{"compound": "N_O-H complex near the a-Al2O3/a-InGaZn4O7 interface", "system": "0.3 Å into the amorphous Al2O3 from interface 1", "method": "HSE06 hybrid DFT", "remark": "one site in one model; includes a wider rearrangement of the stack; not checked against measurements", "binding energy versus interstitial H 6.9 Å into amorphous InGaZn4O7, positive if bound, EF at the center of the a-InGaZn4O7 band gap [eV]": 0.32}